DFT results

Compound, Symmetry, Case, Theory, Remark, Result
polar o-phase (Pca21) ZrO2 (101) film with 8 layers of metal ions and vacuum on both sides, -, "ε_biaxial = -3%, bare slab, polar axis ∥ [001], +/− faces defined by as-cut P", LDA on r²SCAN+rVV10 geometries, not checked against measurements, energy of the equally strained crystal that it was cut from relative to the bulk monoclinic (P21/c) phase without strain 69.0 meV per cation
clean Si(100)-p(2×2) with buckled dimers, -, "C atom (in C2H6ClSi; bonded to 3 H and Si; one of 2 alike) of reacted SiMe2Cl2 (split into C2H6ClSi (on Si) and Cl (on Si)), adsorbed at a surface density of 0.85 × 10¹⁴ per cm²", PBEsol ΔSCF on r²SCAN+rVV10 geometries, not checked against measurements; other products may be lower, core-level C 1s binding-energy shift (relative to C bonded to 3 H and Si in gaseous SiMe2Cl2) -1.33 eV
coherently strained Al on Pt(110), -, 1 ML coverage, r²SCAN+rVV10, the program warned about an electronic state; the slab's magnetism may be an artefact; includes a change of the substrate itself, work function 3.91 eV; shortest distance from the first layer to substrate Pt 2.46 Å; Bader charge per atom of the first layer 1.96 e; magnitude of the top layer's Hirshfeld spin moment per atom 0.00 μB
substitutional nitrogen impurity (N_O) in an amorphous oxide of In and Ga in the atomic ratio 1:5, -, "O site with bonds to Ga (1.87, 1.94 Å) and In (2.16 Å) before defect formation, εF at the CBM, μ = ½E(N2) and ½E(O2)", DD-PBE0, "a learned potential made the glass; not checked against measurements, and a related check on crystals missed; a single hole may be bound too weakly; one site in one model", formation energy (charge 0) 4.53 eV
hydrogen interstitial near the heterointerface of an amorphous HfO2 film on amorphous In2O3, -, "depth of 3.0 Å in amorphous HfO2 from interface 2, 1 O neighbor(s) in charge state +1, 3 Hf neighbor(s) in charge state -1", TASK, one site in one model; shallow levels aren't counted, stable charge across the gap of amorphous In2O3 1 e
amorphous SiO2 with 4.1 OH per nm², -, "reaction [C4H10O2Si]H* + Hf(NMe2)4 → [C4H10O2Si]Hf(NMe2)3* + HNMe2 (Hf(NMe2)4 = tetrakis(dimethylamido)hafnium) at a full inhibitor layer of butyltrihydroxysilane (bound by Si(nBu)(OH)3 + H* → SiC4H11O2* + H2O; 2.8 per nm²), 1.45 nm² cell, gas at 10 Pa", transition-state theory on rev-vdW-DF2//r²SCAN+rVV10, not checked against measurements; an upper limit; one patch of a glass that a learned potential made; the slab has a lower form; with estimated vibrations, "log10 of the net rate per site in s⁻¹, ignoring competing reactions (150 °C) 4.1; log10 of the net rate per site in s⁻¹, ignoring competing reactions (250 °C) 4.1; log10 of the net rate per site in s⁻¹, ignoring competing reactions (350 °C) 4.0"
wurtzite ZnO, P63mc, "Pd on Zn's site, net spin 3 μB at charge +1 and 2 μB at charge 0", r2SCAN meta-GGA, -, mass-weighted displacement ΔQ between the charge states (+1/0) 3.35 amu^½ Å; largest displacement of an atom between the charge states (+1/0) 0.22 Å
MoCl4 + BH3 → MoHCl3 + BH2Cl (gas-phase ligand exchange), -, -, PBE0-D3(BJ)//ωB97X-D3(BJ), not checked against measurements, reaction enthalpy at 298 K 4.8 kJ/mol
4H-carborundum, P6_3mc, "carbon-on-silicon antisite defect next to boron incorporated on the silicon sublattice, 4H polytype, charge +1, C1 symmetry, local vibrational mode: the 4th highest of 5 found about its light atoms, mostly of atoms other than the defect's C and B, in a phonon gap", r2SCAN meta-GGA, "its lab check passed, but had no case like this; the structure may be metastable in r2SCAN; the structure changed as it relaxed; further local modes may be missing", harmonic wavenumber 682 cm-1; harmonic wavenumber (¹⁰B in place of ¹¹B at the defect's B) 685 cm-1
insertion reaction In(CH3)3 + SiF2 → In(SiF2CH3)(CH3)2 in the gas phase, -, -, ωB97M-V//ωB97X-D3(BJ), -, reaction enthalpy at 298 K -167.6 kJ/mol; Gibbs energy of reaction at 100 °C and 1 bar -108.2 kJ/mol; Gibbs energy of reaction at 200 °C and 1 bar -91.9 kJ/mol; Gibbs energy of reaction at 300 °C and 1 bar -75.7 kJ/mol; Gibbs energy of reaction at 400 °C and 1 bar -59.6 kJ/mol
m-hafnium(IV) oxide, -, "carbon interstitial, charge -1, spin 1/2, about C1 symmetry, nucleus: O with 1 C at 1.43 Å and 3 Hf at 2.10 to 2.28 Å, 1.43 Å from the atom with the most spin", r²SCAN on HSE06 geometries, this charge is never the stable one, quadrupole coupling eQVzz/h of ¹⁷O -5.06 MHz; net spin on the atom (in its Voronoi cell) 0.137 electrons
"breaking of the silicon–oxygen bond of SiF3-OGe(OH)3, a cluster mimicking the oxide formed from SiGe, by the F⁻ ion in water", -, "with 3 extra explicit water molecules and 1 M etchant, via an associative route", r²SCAN-D4/SMD//B3LYP-D4, this method missed its lab check, "Gibbs energy barrier at 25 °C (largest rise from the reactants or any minimum reached first) 29.0 kJ/mol; log10 of the Eyring rate per bond in s⁻¹ (25 °C, 1 mol/L of etchant) 7.7"
amorphous TiO2 with 4.1 OH/nm², -, "reaction [C2H5O]* + MoCl5 → Cl* + [C2H5O]MoCl4 at a full inhibitor layer of ethanol (bound by EtOH + OH* → C2H5O* + H2O; 4.1 per nm²), less one molecule per cell,, A = 1.46 nm² per cell", optB88-vdW//r²SCAN+rVV10, "not checked against measurements; from a constrained structure, not a true saddle; one patch of a glass that a learned potential made; the products lie above the transition state", transition-state energy (relative to the separated reactants) -1.08 eV
ferroelectric LiTaO3, R3c, P on O's site, HSE06 hybrid DFT, -, "distance from the P atom to its nearest neighbour, Li (charge -1) 2.22 Å; displacement of the P atom from the lattice site (charge -1) 0.48 Å"
bare α-Al2O3(0001), -, "surface O atom (bonded to 2 Al, and to Si of the adsorbate; 0.4 Å above the adsorbate-free surface's top heavy atom) beside intact adsorbed SiHCl3, coverage 0.73 per nm²", HSE06 ΔSCF on r²SCAN+rVV10 geometries, "its lab check passed, but had no case like this; at best metastable, as a reacted form is lower; a bond of the surface opens", "core-level O 1s binding energy (from the vacuum level of the adsorbate-free surface, calibrated to one measured line) 537.17 eV; core-level O 1s binding-energy shift (relative to the substrate's own line) 1.93 eV"
surface reaction Al(N(CH3)2)2(acac)(ads) → Al(N(CH3)2)2(ads) + acac(ads) on Al/Ir-terminated IrAl(110), -, acac: acetylacetonate, rev-vdW-DF2, "this method missed its lab check; the saddle has no imaginary mode on a rigid slab; the barrier may be too low, as DFT didn't follow the whole path", activation barrier from the adsorbed reactant 0.94 eV; energy of the transition state relative to the gas-phase reactant -1.71 eV